Calculations on the Si recoil in Si2N2O (sinoite-type lattice with c < b < a, bonded to 3 N, 1 O, 200-atom cell at 0 K, recoil direction about 3° from [-100] and 15° from a bond to a neighbour, its line 0.2 Å off the Si atom 3.1 Å ahead, one trajectory, recoil energy 27.1 eV) with HSE06 on r2SCAN geometries (remark: not checked against measurements) yield an excess potential energy ΔE_pot over the pristine lattice at the trajectory's highest-energy snapshot of 22.03 eV.
With r2SCAN molecular dynamics, we obtain for the N recoil in Si3N4 (β-Si3N4, 3-fold-axis site, 3-coordinated (Si), 182 atoms at 0 K, PKA driven about 3° off a bond line toward the neighbour on it, 3° from the nearest bond, 87° from [0001], 0.1 Å impact parameter on the Si atom 1.7 Å ahead, single MD trajectory, ER = 51.4 eV) an excess potential energy over the defect-free crystal at t = 2.54 fs of 19.00 eV, an excess potential energy over the defect-free crystal at t = 3.43 fs of 34.32 eV, an excess potential energy over the defect-free crystal at t = 5.1 fs of 22.46 eV, an excess potential energy over the defect-free crystal at t = 7.76 fs of 5.84 eV, an excess potential energy over the defect-free crystal at t = 11.38 fs of 6.74 eV and an excess potential energy over the defect-free crystal at t = 17.53 fs of 12.55 eV.
With RPBE on r2SCAN geometries, we obtain for the Si recoil in SiO2 (low-quartz structure, supercell of 180 atoms at 0 K, struck atom bound to 4 O and launched with 35.7 eV along [0.27 -1 0.73 -0.64], 49° from the vector to a bonded atom, O at forward distance 3.3 Å and lateral offset 1.2 Å, one simulation) (remark: not checked against measurements) an excess potential energy ΔE_pot over the pristine lattice at the trajectory's highest-energy snapshot of 27.18 eV.
Calculations on the B recoil in BN [F-43m] (primary knock-on atom with 4 bonds to N, initial kinetic energy 117 eV, directed along [0.27 -0.77 1], 48° from head-on with a bonded neighbor, aimed 0.6 Å wide of the B atom 2.5 Å ahead, one 184-atom simulation at 0 K) with PBEsol on r2SCAN geometries (remark: not checked against measurements) yield an excess potential energy ΔE_pot over the pristine lattice at the trajectory's highest-energy snapshot of 80.44 eV.
With r2SCAN molecular dynamics, we obtain for the S recoil in WS2 (2H polytype, bonded to 3 W, 150-atom cell at 0 K, r2SCAN+rVV10 lattice, recoil about 3° off [0001] and 47° from a bonded neighbour, impact parameter 0.2 Å to the S atom 3.1 Å ahead, single trajectory at 35.7 eV recoil energy) (remark: may be off, as a trajectory didn't conserve energy well) an excess potential energy over the defect-free crystal at t = 3.88 fs of 3.33 eV, an excess potential energy over the defect-free crystal at t = 5.51 fs of 6.67 eV, an excess potential energy over the defect-free crystal at t = 8.17 fs of 12.78 eV, an excess potential energy over the defect-free crystal at t = 12.33 fs of 19.52 eV, an excess potential energy over the defect-free crystal at t = 18.34 fs of 18.84 eV and an excess potential energy over the defect-free crystal at t = 26.39 fs of 9.52 eV.
Calculations on a recoiling In atom in InGaAs2 (CuAu-ordered zinc blende structure, bonded to 4 As, 144-atom cell at 0 K, kicked along [-0.48 -0.73 1], 14° from pointing at a bonded neighbour, on a line that passes 0.6 Å from the As atom 2.5 Å ahead, one trajectory after a recoil of 10.9 eV) with r2SCAN molecular dynamics yield an excess potential energy over the defect-free crystal at t = 841.11 fs of 7.02 eV.
With r2SCAN molecular dynamics, we obtain for the Te recoil in Sb2Te3 (tetradymite-type (R-3m), 3-fold Sb coordination of the PKA, 140 atoms, 0 K, r2SCAN+rVV10 lattice constants, PKA direction [0.93 -1 0.07 0.06] in four-index hexagonal notation, 19° from the nearest PKA→neighbour bond vector, passing 1.0 Å from the Sb atom 2.8 Å along its path, one run with E_PKA = 18.8 eV) an excess potential energy over the defect-free crystal at t = 7.22 fs of 0.38 eV, an excess potential energy over the defect-free crystal at t = 11.51 fs of 1.21 eV, an excess potential energy over the defect-free crystal at t = 15.92 fs of 2.90 eV, an excess potential energy over the defect-free crystal at t = 23.21 fs of 7.14 eV, an excess potential energy over the defect-free crystal at t = 36.42 fs of 6.15 eV and an excess potential energy over the defect-free crystal at t = 54.32 fs of 6.54 eV.